compound; symmetry; system; functional; electron affinity [eV]; experiment
BiScO3; P21/c; (001) facet, d_slab = 3.8 Å; DFT-PBEsol; 2.13; -
CuI (copper(I) iodide); P-3m1; 2D sheet, 3L; SCAN; 2.81; CuI (F-43m): electron affinity 3 eV
HgCdTe2; P3m1; (11-20) facet, d_slab = 4.6 Å; hybrid DFT (HSE06); 3.20; -
PbGeI4; C2/m; sheet, 1 layer; rVV10; 4.07; -